| formula | symmetry | theory | remark | result |
|---|---|---|---|---|
| Ca4TaNbN6 | C2 | PBEsol | - | hole effective mass (harmonic mean over directions) 0.541 m₀; VRH shear modulus G 53.11 GPa; Hill Young's modulus EH 139.7 GPa; Hill-averaged Poisson ratio 0.315; speed of sound (longitudinal, polycrystalline) 6.429 km s⁻¹ |
| ScAl5N6 | P31m | r²SCAN-L | doubtful | hole effective mass (harmonic mean over directions) 1.280 m₀ |
| InGaAl2Sb2As2 | Cm | PBEsol | doubtful: the gap is so narrow that the bands may be inverted | hole effective mass (harmonic mean over directions) 0.083 m₀ |
| ScAlWO6 | P312 | LAK | - | hole effective mass (harmonic mean over directions) 1.805 m₀ |
| Ga7P4As3 | R3m | EV93 | - | hole effective mass (harmonic mean over directions) 0.207 m₀ |
| Zn2Hg2SSeTe2 | Cmm2 | TASK | - | hole effective mass (harmonic mean over directions) 0.177 m₀ |
| Zn3AsBrCl2 | Pm | LDA | - | hole effective mass (harmonic mean over directions) 0.273 m₀ |
| Al2BP2As | P3m1 | TASK | - | hole effective mass (harmonic mean over directions) 0.281 m₀ |